First-principles data

At the PBE0 level, MgPbSn2Te4 [Imma] (Imma order with 46% unlike pairs) (remark: doubtful: it includes the strain energy of another functional's geometry) shows a total-energy difference E − E(ordered P2/m) of -0.032 meV atom⁻¹.
At the r²SCAN level, ordered Au2Sn0.5Ge0.5Sb [Cmmm, No. 65] (remark: doubtful) shows a total-energy difference E − E(ordered P2/m) of -3.124 meV atom⁻¹.
According to PET-MAD-S 1.6 (machine-learned potential), BiSnAg2Te4 [Cmmm, No. 65] has a total-energy difference E − E(ordered P2/m) of 64.79 meV atom⁻¹.
At the HSE06 level, Y2LaCaTe4 [Imma, No. 74] (Imma order with 46% unlike pairs) (remark: doubtful: it includes the strain energy of another functional's geometry) shows a total-energy difference E − E(ordered P2/m) of 0.083 meV atom⁻¹.